Computed values

According to r2SCAN+rVV10, CO on the bare IrO2(110) surface (molecularly adsorbed at 0.83 per nm²) (remark: the thin slab distorts) has an adsorption-induced deformation energy of the surface of 0.36 eV, a ΔE_def of the adsorbate of 0.01 eV, an interaction energy of the strained adsorbate and surface in the distortion/interaction analysis of -3.01 eV, a nonlocal dispersion contribution to the adsorption energy of -0.16 eV, an adsorption ΔZPE of 0.10 eV and a highest normal-mode wavenumber of the adsorbate in the harmonic approximation of 2125 cm⁻¹.
According to r2SCAN+rVV10, H2 on anatase TiO2(101) fluorinated to 5.2 nm⁻² terminal F plus 5.2 nm⁻² bridging F (molecularly adsorbed at 0.86 per nm²) has an adsorption-induced deformation energy of the surface of 0.00 eV, a ΔE_def of the adsorbate of 0.00 eV, an interaction energy of the strained adsorbate and surface in the distortion/interaction analysis of -0.06 eV, a nonlocal dispersion contribution to the adsorption energy of -0.04 eV, an adsorption ΔZPE of 0.04 eV and a highest normal-mode wavenumber of the adsorbate in the harmonic approximation of 4407 cm⁻¹.
According to r2SCAN+rVV10, CH4 on the bare NiO(100) surface (molecularly adsorbed at 0.73 per nm²) (remark: no Hubbard U) has an adsorption-induced deformation energy of the surface of 0.01 eV, a ΔE_def of the adsorbate of 0.01 eV, an interaction energy of the strained adsorbate and surface in the distortion/interaction analysis of -0.28 eV, a nonlocal dispersion contribution to the adsorption energy of -0.13 eV, an adsorption ΔZPE of 0.03 eV and a highest normal-mode wavenumber of the adsorbate in the harmonic approximation of 3148 cm⁻¹.
According to r2SCAN+rVV10, SiHCl3 on the fluorinated (111) surface of bixbyite In2O3 carrying 3.4 bridging F atoms per nm² (molecularly adsorbed at 0.56 per nm²) (remark: at best metastable, as a reacted form is lower in r2SCAN+rVV10) has an adsorption-induced deformation energy of the surface of 0.93 eV, a ΔE_def of the adsorbate of 2.43 eV, an interaction energy of the strained adsorbate and surface in the distortion/interaction analysis of -4.41 eV, a nonlocal dispersion contribution to the adsorption energy of -0.45 eV, an adsorption ΔZPE of 0.03 eV and a highest normal-mode wavenumber of the adsorbate in the harmonic approximation of 1539 cm⁻¹.